| formula | symmetry | case | theory | remark | result |
|---|---|---|---|---|---|
| Mo4CoGaSe5S3 | Cm | - | r²SCAN | - | formation energy -0.62 eV per atom |
| TaNi2Ga | Fm-3m | (110) surface, 8.4 Å film | r²SCAN | - | surface energy 2.10 J/m² |
| ScZrTe | P4/nmm | In_Sc center, substitution level 1/8 | r2SCAN+SOC | - | density of states within about 0.4 eV of the Fermi level 0.751 states/eV per atom |
| AuCu2Zn | I-4m2 | - | GGA-PBEsol | without LO-TO splitting | highest zone-center phonon 205 cm⁻¹ |
| L10 NbIr | - | (101) slab, t_film = 4.6 Å | r2SCAN+SOC | doubtful: the cells may differ in a second way, such as a distortion that only some of them made, so their differences needn't come from the stated change | density of states within about 0.2 eV of the Fermi level 0.823 states/eV per atom |
| RuNiPt4 | Amm2 | - | r²SCAN | - | mean distance from Pt to its 12 nearest neighbours 2.744 Å |
| alamosite (lead metasilicate) | - | O_i^{0} center, relative to the pure elements, supercell of 60 atoms | rSCAN | doubtful: it includes the strain energy of another functional's geometry | formation energy 1.46 eV |
| tetragonal scheelite BVO | - | - | r²SCAN | - | formation energy -2.12 eV per atom |